DFT results

crystal  symmetry  case  theory  result
SnSi2  I-4m2  -2.25% biaxial strain in the (001) plane  GFN1-xTB (tight binding)  energy relative to the unstrained cell 7.654 meV/atom; mean in-plane stress, positive in tension -2.208 GPa
K$_{3}$P (potassium phosphide)  P6$_{3}$/mmc  +1.8% shear strain between [1-100] and [0001]  DFT-LDA  energy relative to the unstrained cell 0.197 meV/atom; shear stress 0.109 GPa
CuInI$_{4}$  R-3m  -1.5% biaxial strain in the (0001) plane  PBE+D3(BJ)  energy relative to the unstrained cell 2.165 meV/atom; mean in-plane stress, positive in tension -0.826 GPa
Hf$_{2}$ZrTiO$_{8}$  P-42m  -2.4% biaxial strain in the (001) plane  MACE-MPA-0 (machine-learned potential)  energy relative to the unstrained cell 17.81 meV/atom; mean in-plane stress, positive in tension -11.12 GPa
Pb3S2Se  P-3m1  -0.75% uniaxial strain along [0001]  DFT (PBE)  energy relative to the unstrained cell 0.274 meV/atom; uniaxial stress, positive in tension -0.372 GPa
HgGaSn$_{2}$O$_{6}$  R3  +1% biaxial strain in the (0001) plane  CHGNet 0.3.0 (machine-learned potential)  energy relative to the unstrained cell 1.668 meV/atom; mean in-plane stress, positive in tension 2.127 GPa
Ga$_{4}$AlPAs$_{4}$  Cm  +2.25% biaxial strain in the (001) plane  PET-OMat-S+D3(BJ) (machine-learned potential)  energy relative to the unstrained cell 9.035 meV/atom; mean in-plane stress, positive in tension 2.792 GPa
anti-Ruddlesden-Popper Ca$_{4}$Sb$_{2}$O  I4/mmm  -3% biaxial strain in the (001) plane, other dimensions held  PBE+D4  energy relative to the unstrained cell 20.64 meV/atom; mean in-plane stress, positive in tension -4.724 GPa
Pb$_{4}$SnS$_{3}$Se$_{2}$  I4mm  +1% uniaxial strain along [100]  DFT (PBEsol)  energy relative to the unstrained cell 0.478 meV/atom; uniaxial stress, positive in tension 0.587 GPa
InGa$_{3}$TeSe$_{3}$  P3m1  +3% biaxial strain in the (0001) plane  PBE+D3(BJ)  energy relative to the unstrained cell 11.87 meV/atom; mean in-plane stress, positive in tension 2.284 GPa
cubic BTO  Pm-3m  +3% uniaxial strain along [111], other dimensions held  DFT (PBEsol)  energy relative to the unstrained cell 11.67 meV/atom; uniaxial stress, positive in tension 9.664 GPa
CoAuNi$_{2}$Si$_{4}$  Pm  -3% biaxial strain in the (001) plane, other dimensions held  PET-OMAD-S (machine-learned potential)  energy relative to the unstrained cell 31.26 meV/atom; mean in-plane stress, positive in tension -14.20 GPa
KSrCO3F  P-6m2  +2% biaxial strain in the (0001) plane  PET-OMat-S+D3(BJ) (machine-learned potential)  energy relative to the unstrained cell 4.632 meV/atom; mean in-plane stress, positive in tension 2.166 GPa
Cu$_{2}$ClBr  P3m1  +1.6% biaxial strain in the (0001) plane  PET-MAD-S 1.6 (machine-learned potential)  energy relative to the unstrained cell 2.521 meV/atom; mean in-plane stress, positive in tension 1.203 GPa
elpasolite (dipotassium sodium hexafluoroaluminate)  -  -2.25% biaxial strain in the (111) plane, other dimensions held  DFT-LDA  energy relative to the unstrained cell 6.753 meV/atom; mean in-plane stress, positive in tension -4.135 GPa
quartz-type germania  -  +1.2% biaxial strain in the (0001) plane  PET-OMat-S (machine-learned potential)  energy relative to the unstrained cell 0.851 meV/atom; mean in-plane stress, positive in tension 0.795 GPa
WMoSe$_{3}$Te  -  free-standing 2D crystal, +1.5% uniaxial strain in its plane, at right angles to a shortest lattice vector  PET-OMAD-S+D3(BJ) (machine-learned potential)  energy relative to the unstrained cell 2.274 meV/atom; uniaxial stress, positive in tension 1.555 N/m
Ca$_{2}$LaFeO$_{6}$  R-3  -2.4% biaxial strain in the (0001) plane  PET-OMat-S (machine-learned potential)  energy relative to the unstrained cell 13.17 meV/atom; mean in-plane stress, positive in tension -6.589 GPa
AuAg$_{9}$InSn  P4mm  +2% uniaxial strain along [001]  PET-OMAD-S (machine-learned potential)  energy relative to the unstrained cell 1.213 meV/atom; uniaxial stress, positive in tension 1.111 GPa
monoclinic lanthanum tantalate  P2$_{1}$/c  +0.75% uniaxial strain along [100]  DFT (PBEsol)  energy relative to the unstrained cell 0.270 meV/atom; uniaxial stress, positive in tension 1.115 GPa
InGa$_{2}$PSb$_{2}$  Imm2  +2.4% uniaxial strain along [100], other dimensions held  SevenNet-0 (machine-learned potential)  energy relative to the unstrained cell 3.311 meV/atom; uniaxial stress, positive in tension 1.482 GPa
Bi5SbS9  -  sheet, +2% biaxial strain in its plane  DFT (PBEsol)  energy relative to the unstrained cell 5.921 meV/atom; mean in-plane stress, positive in tension 1.717 N/m
LaH$_{2}$F  P6/mmm  -3% uniaxial strain along [11-20]  DFT (PBEsol)  energy relative to the unstrained cell 4.896 meV/atom; uniaxial stress, positive in tension -3.055 GPa
rock-salt lithium chloride  Fm-3m  +2% biaxial strain in the (001) plane, other dimensions held  PBE+D3(BJ)  energy relative to the unstrained cell 2.281 meV/atom; mean in-plane stress, positive in tension 1.669 GPa